Compound, Space group, Functional, Lattice parameter a [Å], c-axis lattice parameter [Å], Volumetric mass density [g/cc], Mean distance to the closest neighbouring atom [Å]
Sr3O2Se, P-3m1, r2SCAN, 3.893, 9.688, 4.883, 2.719